Computed values

r2SCAN+rVV10 with HSE06 band edges predicts that a K-on-Al substitution in Al4Sb3As in P-43m, cubic (alloy with ordered site occupancies) (remark: such peaks were too low in GaN) has an emission peak energy for radiative electron capture in charge state 0 of 0.55 eV.
r2SCAN+rVV10 with HSE06 band edges gives a Ge-on-Se substitution in MgZnSe2 in P-4m2, tetragonal (alloy with ordered site occupancies) (remark: such peaks were too low in GaN) a luminescence band maximum for radiative capture of a hole by the defect with charge -1 of 1.38 eV.
r2SCAN+rVV10 with HSE06 band edges gives a Rh-on-Ga substitution in GaAlSb2 in P-4m2, tetragonal (alloy with ordered site occupancies) (remark: a lower state may be missing; such peaks were too low in GaN) a luminescence band maximum for radiative capture of a hole by the defect with charge -1 of 0.60 eV.
r2SCAN with HSE06 band edges predicts that B at an interstitial site in InAl3As4 in P-43m, cubic (alloy with ordered site occupancies) (remark: a lower state may be missing; a charge may not be stable; such peaks were too low in GaN) has a luminescence band maximum for radiative capture of a hole by the defect with charge 0 of 1.28 eV.
r2SCAN+rVV10 with HSE06 band edges gives interstitial Ni in cristobalite-like GeSe2 in I-42d (remark: a lower state may be missing; such peaks were too low in GaN) a luminescence band maximum for radiative capture of a hole by the defect with charge 0 of 1.04 eV.
r2SCAN with HSE06 band edges + a polaron self-interaction correction predicts that a Ba-on-Al substitution in normal spinel MgAl2O4 (remark: such peaks were too low in GaN; this method missed its lab check on levels) has an emission peak energy for radiative electron capture in charge state 0 of 3.88 eV.
r2SCAN with HSE06 band edges predicts that a Fe-on-Zn substitution in MgZn3Se4 in P-43m, cubic (alloy with ordered site occupancies) (remark: such peaks were too low in GaN; this method missed its lab check on levels) has an emission peak energy for radiative electron capture in charge state +1 of 1.45 eV.
r2SCAN with HSE06 band edges predicts that interstitial P in ZrSiO4 in I41/amd (remark: a lower state may be missing; such peaks were too low in GaN) has a luminescence band maximum for radiative capture of a hole by the defect with charge -1 of 2.64 eV.
r2SCAN+rVV10 with HSE06 band edges predicts that an Au-on-Al substitution in AlSb (remark: such peaks were too low in GaN) has a luminescence band maximum for radiative capture of a hole by the defect with charge -2 of 0.90 eV.
r2SCAN with HSE06 band edges gives Ni at an interstitial site in InAl3P4 in P-43m, cubic (alloy with ordered site occupancies) (remark: a lower state may be missing; such peaks were too low in GaN) an emission peak energy for radiative electron capture in charge state +1 of 1.43 eV.